Calculated properties

Within r²SCAN, Hf at the coincidence interface of Mo(110) with Ru(0001) (one solute atom per 1.05 nm², matched at 15:16 surface cells, rotated by 24.7°, Ru strained by 3% and 0.9%) (remark: this method missed its lab check; an idealized interface, with no sites tried inside the Ru) is found to have a Rice-Wang change in the work of separation per solute atom (negative if embrittling) (solute on the Ru fracture surface) of 0.12 eV and a change in the work of separation per area (solute on the Ru fracture surface) of 0.02 J/m².
Hg on Si's site in alpha-quartz SiO2 (P3221) (charge -1, spin 1/2, about C2 symmetry, nucleus: O with 1 Si at 1.59 Å and 1 Hg at 1.98 Å, 1.98 Å from the atom with the most spin, mean of 2 alike) was studied in HSE, where its isotropic ¹⁷O hyperfine coupling a equals -13.5 MHz, its axial ¹⁷O hyperfine coupling b (A∥ = a + 2b) equals -22.3 MHz, its quadrupole coupling eQVzz/h of ¹⁷O equals -6.46 MHz, its field-gradient asymmetry η equals 0.58, its net spin on the atom (in its Voronoi cell) equals 0.125 electrons and its net s spin on the atom (in its PAW sphere) equals 0.003 electrons.
Within GGA-PBEsol, the In_Zr–Va_Zr pair in rock-salt ZrN (Fm-3m) (in the lowest-energy configuration along its migration path) (remark: a rival form or path lies close; not checked against measurements) is found to have a lowest principal value of the elastic dipole (positive if it expands the crystal) of -3.3 eV, a middle principal value of the elastic dipole (positive if it expands the crystal) of -1.5 eV and a highest principal value of the elastic dipole (positive if it expands the crystal) of -1.5 eV.
CH3 adsorbed on Ru(0001) precovered with 0.6 cymene per nm² (1.59 nm² cell, cymene: p-cymene) was studied in rev-vdW-DF2 (remark: this method missed its lab check on clean surfaces; the clean surface's cell may differ in width), where its change in adsorption energy from the clean surface (positive if weaker) equals 0.11 eV.
Zn_Si in zinc-blende Si0.5Ge0.5 (an ordered alloy, charge -1, spin 1/2, about Cs symmetry, nucleus: Ge with 3 Si at 2.38 to 2.41 Å and 1 Zn at 2.39 Å, 3.93 Å from the atom with the most spin, mean of 2 alike) was studied in DD-PBE0 on HSE06 geometries (remark: probably depends on the cell's size; the isotropic part lacks core polarization), where its isotropic ⁷³Ge hyperfine coupling a equals -2.87 MHz and its axial ⁷³Ge hyperfine coupling b (A∥ = a + 2b) equals -1.57 MHz.
Mg-doped t-HfO2 (P42/nmc) with 3.12% cation substitution, 1.56% charge-compensating and 3.12% uncompensated O vacancies per O site (cell and ions relaxed to zero stress, single Hf31MgO61 SQS cell) was studied in GGA-PBEsol (remark: not checked against measurements; the tetragonal cell is distorted, and is tetragonal only on average; the atoms moved further after the cell was relaxed, which leaves some stress), where its shortest edge of the pseudocubic cell equals 5.047 Å, its middle edge of the pseudocubic cell equals 5.053 Å and its longest edge of the pseudocubic cell equals 5.140 Å.
Within r²SCAN+rVV10, a cluster of 2 aluminum atoms on hydroxylated monoclinic HfO2(-111) with 2.3 terminal OH per nm² and 2.3 bridging OH per nm² (most favorable adsorption geometry found, cluster unreacted with the surface) (remark: this method missed its lab check; rests on an intact structure that is metastable against reacting with the surface) is found to have a binding energy per atom against isolated adatoms (positive if bound) of -0.08 eV, an energy to detach one atom as an isolated adatom of -0.15 eV, an energy per atom relative to the bulk metal of 1.37 eV and a binding energy per atom against free atoms (positive if bound) of 2.37 eV.
B_ad on the (110) face of W (1.8 B atoms per nm², energetically preferred site) was studied in rev-vdW-DF2, where its largest displacement of a host atom equals 0.12 Å and its strain energy of the host lattice equals 0.24 eV.